Calculated properties

Q: What does DD-PBE0 on HSE06 geometries give for the (Ga_{Si}–Va_{C}) defect complex in 4H-carborundum (4H polytype, charge 0, spin 1/2, on the hexagonal site of Si and the quasi-cubic site of C, about Cs symmetry, nucleus: Si with 4 C at 1.88 to 1.91 Å, 3.05 Å from the atom with the most spin) (remark: the isotropic part lacks core polarization)?
A: The isotropic part of the ²⁹Si hyperfine tensor is -21.0 MHz and the axial spin-dipolar term b of the ²⁹Si A-tensor (A∥ = a_iso + 2b) is -2.51 MHz.